DFT results

Calculations on ThBa2S4 (Pbam, no. 55) with DFT (r2SCAN) yield a modulus of rigidity (G) of 23 GPa and a Young's modulus E of 59 GPa.
Calculations on Cu6ScSi2 (P4/mmm, no. 123) with DFT (r2SCAN) yield an enthalpy of formation of -0.26 eV per atom.
With DFT (r2SCAN), we obtain for Li2NaAsO4 (Pmn21, no. 31) an enthalpy of formation of -2.02 eV per atom.
Calculations on the (110) facet of In2SbP (I-42d, no. 122) with r2SCAN+rVV10 yield an ionization potential (IP) of 5.08 eV.
With DFT (r2SCAN), we obtain for vasilite (Pd16S7) a total magnetic moment per atom of 0.00 μ_B/atom.
With DFT (r2SCAN), we obtain for Ir2CaSi (I41/amd, no. 141) an enthalpy of formation of -0.83 eV per atom.
Calculations on the O interstitial in Ni19Y3B10 (C2/m, no. 12) with DFT (r2SCAN) yield an interstitial oxygen binding energy of 1.80 eV, a ΔV on adding one O atom of 6.7 Å³ and a net cell magnetic moment change ΔM for one added O atom of 0.00 μ_B.
Calculations on LuIn7Se20 (Cm) with hybrid DFT (HSE06) yield a theoretical E_g of 1.49 eV.